Calculations on Al on Y's site in cubic Y2O3 (Ia-3) (on the Y site with 6 O neighbours at a mean 2.28 Å, net spin 1 μB at charge +1 and 0 μB at charge 0) with DD-r2SCAN yield a transition level ε(0/+) measured from the VBM of 1.63 eV and a transition level ε(0/+) measured down from the CBM of 5.18 eV.
With DD-RSH-CAM, we obtain for the platinum interstitial in rhombohedral lead zirconate titanate 50/50 (R3m) (remark: a lower state may be missing; spin-orbit coupling matters here, and is left out; less sure for a partly filled d or f shell; a charge may not be stable; this method missed its lab check) a transition level ε(3+/4+) measured from the VBM of 1.26 eV, a transition level ε(3+/4+) measured down from the CBM of 3.15 eV, a transition level ε(2+/3+) measured from the VBM of 1.48 eV and a transition level ε(2+/3+) measured down from the CBM of 2.94 eV.
Calculations on a phosphorus substitutional on oxygen in magnesium aluminium oxide spinel (Fd-3m) with r2SCAN with HSE06 band edges (remark: the host's gap may be too narrow; this method missed its lab check) yield a transition level ε(0/+) measured from the VBM of 3.37 eV, a transition level ε(0/+) measured down from the CBM of 3.81 eV, a transition level ε(−/0) measured from the VBM of 4.13 eV and a transition level ε(−/0) measured down from the CBM of 3.06 eV.
Calculations on a lanthanum substitutional on lead in B1 lead monoselenide with DD-RSH-CAM + a hydrogenic model with r2SCAN's band mass (remark: spin-orbit coupling matters here, and is left out; less sure for a partly filled d or f shell; this method missed its lab check) yield a transition level ε(0/+) measured from the VBM of 0.54 eV and a transition level ε(0/+) measured down from the CBM of 0.00 eV.
With DD-RSH-CAM, we obtain for an arsenic substitutional on oxygen in rock-salt magnesium monoxide (remark: an unsure finite-size correction; the carriers may be the host's own; a charge may not be stable; the host's gap may be too wide; this method missed its lab check) a transition level ε(5+/7+) measured from the VBM of 0.77 eV and a transition level ε(5+/7+) measured down from the CBM of 7.76 eV.
Calculations on Fe on Hf's site in HfSiO4 (I41/amd) (net spin 6 μB at charge 0 and 5 μB at charge -1) with DD-r2SCAN (remark: the spin is unsure) yield a transition level ε(−/0) measured from the VBM of 1.39 eV and a transition level ε(−/0) measured down from the CBM of 7.20 eV.
Calculations on a rhenium substitutional on titanium in rutile titanium(IV) oxide (P42/mnm) (total spin moment of 2 μB in the +1 charge state and 3 μB in the 0 charge state, with a metastable structure in the +1 charge state) with DD-r2SCAN (remark: depends on the cell's size) yield a transition level ε(0/+) measured from the VBM of 2.31 eV and a transition level ε(0/+) measured down from the CBM of 1.16 eV.
Calculations on a technetium substitutional on silicon in α-quartz silicon(IV) oxide (P3221) (M_tot = 4 μ_B at q = -1, M_tot = 3 μ_B at q = -2) with HISS (remark: this method missed its lab check) yield a transition level ε(2−/−) measured from the VBM of 7.96 eV and a transition level ε(2−/−) measured down from the CBM of 1.01 eV.
With DD-RSH-CAM, we obtain for a scandium substitutional on molybdenum in rhombohedral molybdenum(IV) sulfide (remark: less sure for a partly filled d or f shell; a charge may not be stable; this method missed its lab check) a transition level ε(3−/2−) measured from the VBM of 1.23 eV and a transition level ε(3−/2−) measured down from the CBM of 0.09 eV.
Calculations on an arsenic substitutional on indium in tetragonal indium aluminum phosphide (InAlP2) (P-4m2) with r2SCAN with HSE06 band edges (remark: a charge may not be stable) yield a transition level ε(−/0) measured from the VBM of 2.12 eV, a transition level ε(−/0) measured down from the CBM of 0.15 eV, a transition level ε(2−/−) measured from the VBM of 2.19 eV and a transition level ε(2−/−) measured down from the CBM of 0.07 eV.
Calculations on a carbon substitutional on oxygen in hafnium zirconate (Pc) (O site, CN = 2 Hf + 2 Zr, ⟨d⟩ = 2.19 Å, M = 1 μB (q = +3) and 0 μB (q = +2)) with r²SCAN (remark: it has rearranged away from the named sites; this method missed its lab check) yield a transition level ε(2+/3+) measured from the VBM of 2.16 eV and a transition level ε(2+/3+) measured down from the CBM of 2.30 eV.
Calculations on the zinc interstitial in rhombohedral lanthanum aluminum oxide with r2SCAN with HSE06 band edges (remark: a lower state may be missing; r2SCAN misplaces the host's 4f levels; a charge may not be stable; the host's gap may be too narrow) yield a transition level ε(0/+) measured from the VBM of 4.79 eV, a transition level ε(0/+) measured down from the CBM of 0.53 eV, a transition level ε(−/0) measured from the VBM of 4.96 eV and a transition level ε(−/0) measured down from the CBM of 0.36 eV.
Calculations on a cobalt substitutional on zinc in zinc-blende ZnS (F-43m) (ground-state configuration in each charge state) with r²SCAN (remark: not checked against measurements) yield a transition level ε(−/0) measured from the VBM of 2.31 eV, a pressure coefficient of the energy separation from the VBM up to the (0/-1) level of -16 meV/GPa and a rate of change with pressure of E_C − E_T for the (0/-1) level of 75 meV/GPa.
Calculations on a fluorine substitutional on oxygen in theta-aluminium oxide (C2/m) (O site surrounded by 3 Al atoms averaging 1.79 Å away, m_tot(q = +1) = 0 μB, m_tot(q = 0) = 1 μB, q = +1 not in its ground-state configuration) with r²SCAN (remark: one charge is never the lowest (negative U); this method missed its lab check) yield a transition level ε(0/+) measured from the VBM of 5.06 eV and a transition level ε(0/+) measured down from the CBM of 0.51 eV.
Calculations on a carbon substitutional on selenium in cubic magnesium zinc selenide (MgZn7Se8) (F-43m) (ordered alloy, 16e site, 3 Zn + 1 Mg neighbours at a mean 2.47 Å) with r2SCAN with HSE06 band edges (remark: a charge may not be stable; the host's gap may be too narrow) yield a transition level ε(+/2+) measured from the VBM of 0.17 eV and a transition level ε(+/2+) measured down from the CBM of 2.33 eV.
Calculations on a boron substitutional on selenium in tetragonal magnesium zinc selenide (MgZnSe2) (P-4m2) (atomically ordered alloy) with HSE (remark: a charge may not be stable; the host's gap may be too narrow) yield a transition level ε(2−/−) measured from the VBM of 2.80 eV and a transition level ε(2−/−) measured down from the CBM of 0.14 eV.
With HISS, we obtain for B on Si's site next to Mg on Si's site in 4H-SiC (P63mc) (on the quasi-cubic site of Si and the quasi-cubic site of Si, net spin 2 μB at charge +1 and 3 μB at charge 0) (remark: the spin is unsure; this method missed its lab check) a transition level ε(0/+) measured from the VBM of 0.49 eV and a transition level ε(0/+) measured down from the CBM of 3.20 eV.
With r²SCAN, we obtain for interstitial O in amorphous In-Ga-Zn oxide (In:Ga:Zn = 4:2:3) (at a site where it rests at charge 0 as a peroxide ion, with O bonded to In at 2.14 Å, In at 2.25 Å, In at 2.34 Å, and O bonded to In at 2.15 Å) (remark: a learned potential made the glass; not checked against measurements, and a related check on crystals missed; one site in one model; includes a lasting rearrangement of the glass) a transition level ε(2−/0) measured from the VBM of 0.68 eV.
With HISS, we obtain for Pd on Ge's site in diamond-cubic Ge (Fd-3m) (net spin 0 μB at charge 0 and 1 μB at charge -1) (remark: the spin is unsure; this method missed its lab check) a transition level ε(−/0) measured from the VBM of 0.55 eV and a transition level ε(−/0) measured down from the CBM of 0.51 eV.
With HSE, we obtain for an indium monovacancy paired with antisite gallium on the zinc sublattice in monoclinic indium gallium zinc oxide (P2/m) (with an ordered cation distribution, In sublattice site surrounded by 6 O at 2.19 Å on average, net spin moment 2 μB when the charge is 0 and 1 μB when it is -1) (remark: one charge is never the lowest (negative U); the same atoms are lower as another defect) a transition level ε(−/0) measured from the VBM of 0.76 eV and a transition level ε(−/0) measured down from the CBM of 2.26 eV.
With r2SCAN with HSE06 band edges, we obtain for a lead substitutional on aluminum in cubic Al8SbAs7 (F-43m) (site 16e of an ordered alloy, 4 As neighbours, ⟨d⟩ = 2.48 Å) (remark: spin-orbit coupling matters here, and is left out; this method missed its lab check) a transition level ε(0/+) measured from the VBM of 1.15 eV and a transition level ε(0/+) measured down from the CBM of 0.51 eV.
With r2SCAN+rVV10 with HSE06 band edges, we obtain for a silicon substitutional on cadmium in zinc-blende cadmium(II) telluride (F-43m) (remark: spin-orbit coupling matters here, and is left out; a charge may not be stable) a transition level ε(+/2+) measured from the VBM of 0.90 eV, a transition level ε(+/2+) measured down from the CBM of 0.67 eV, a transition level ε(0/+) measured from the VBM of 1.14 eV and a transition level ε(0/+) measured down from the CBM of 0.44 eV.
With r2SCAN with HSE06 band edges, we obtain for a selenium substitutional on fluorine in tetragonal magnesium difluoride (remark: an unsure finite-size correction; the host's gap may be too narrow; this method missed its lab check) a transition level ε(2+/3+) measured from the VBM of 2.72 eV, a transition level ε(2+/3+) measured down from the CBM of 6.74 eV, a transition level ε(+/2+) measured from the VBM of 3.09 eV and a transition level ε(+/2+) measured down from the CBM of 6.38 eV.
With HSE, we obtain for a carbon substitutional on oxygen in monoclinic zirconium oxide (O site surrounded by 4 Zr atoms averaging 2.21 Å away, m_tot(q = +1) = 1 μB, m_tot(q = 0) = 0 μB, q = +1 not in its ground-state configuration) (remark: one charge is never the lowest (negative U)) a transition level ε(0/+) measured from the VBM of 2.89 eV and a transition level ε(0/+) measured down from the CBM of 2.40 eV.
With HSE, we obtain for As-for-Ga substitution in a freestanding monolayer of GaSe (remark: an unsure charge correction; a charge is only barely stable; such values missed their lab check) a transition level ε(2−/−) measured from the VBM of 2.77 eV, a transition level ε(2−/−) measured down from the CBM of 0.07 eV and an ε(-1/-2) vs. vacuum of -3.54 eV.
Calculations on a silicon substitutional on indium paired with antisite phosphorus on the indium sublattice in zinc-blende indium monophosphide (ground-state configuration in each charge state) with r²SCAN yield a transition level ε(+/2+) measured from the VBM of 0.28 eV, a pressure coefficient of the energy separation from the VBM up to the (+2/+1) level of -8 meV/GPa and a rate of change with pressure of E_C − E_T for the (+2/+1) level of 94 meV/GPa.
With HSE, we obtain for the silicon interstitial in cubic gallium aluminum phosphide (Ga3AlP4) (P-43m) (atomically ordered alloy) (remark: a lower state may be missing; the guest may have taken a host atom's site; this method missed its lab check) a transition level ε(2+/4+) measured from the VBM of 0.49 eV, a transition level ε(2+/4+) measured down from the CBM of 1.80 eV, a transition level ε(0/2+) measured from the VBM of 1.14 eV and a transition level ε(0/2+) measured down from the CBM of 1.15 eV.
Calculations on the palladium interstitial in orthorhombic magnesium zinc oxide (MgZnO2) (Pmc21) (atomically ordered alloy) with G0W0@r2SCAN + r2SCAN relaxation energies (remark: a lower state may be missing; less sure for a partly filled d or f shell; the host's gap may be too narrow; not converged with the cell's size; not checked against measurements) yield a transition level ε(0/+) measured from the VBM of 2.47 eV.
With HSE, we obtain for interstitial Ru in 1T-HfS2 (P-3m1) (remark: a lower state may be missing; less sure for a partly filled d or f shell; this method missed its lab check) a transition level ε(0/2+) measured from the VBM of 1.62 eV and a transition level ε(0/2+) measured down from the CBM of 0.24 eV.
Calculations on a strontium substitutional on gallium in β-gallia (Ga site in a shell of 6 O, mean radius 2.00 Å, charge states +2 and +1 with net moments of 1 μB and 2 μB respectively) with r²SCAN (remark: the same atoms are lower as another defect; the spin is unsure; may be a broken-symmetry spin state; one charge would lose its carrier to a band; this method missed its lab check) yield a transition level ε(+/2+) measured from the VBM of -0.25 eV and a transition level ε(+/2+) measured down from the CBM of 3.27 eV.
Calculations on a silver substitutional on indium in c-indium sesquioxide (In site in a shell of 6 O, mean radius 2.19 Å, charge states 0 and -1 with net moments of 0 μB and 1 μB respectively) with DD-r2SCAN yield a transition level ε(−/0) measured from the VBM of 2.23 eV and a transition level ε(−/0) measured down from the CBM of 1.29 eV.
With HISS, we obtain for a substitutional zinc impurity paired with a substitutional nitrogen impurity in elemental silicon-I (M_tot = 1 μ_B at q = 0, M_tot = 0 μ_B at q = -1) (remark: this method missed its lab check) a transition level ε(−/0) measured from the VBM of 0.36 eV and a transition level ε(−/0) measured down from the CBM of 1.06 eV.